With r2SCAN, we obtain for Sr3Cr2O8 (C2) a shortest distance between two atoms of 1.679 Å.
With r2SCAN, we obtain for V11Mo (Immm, no. 71) a lattice constant a of 4.218 Å, a lattice constant b of 5.991 Å and a lattice constant c of 12.76 Å.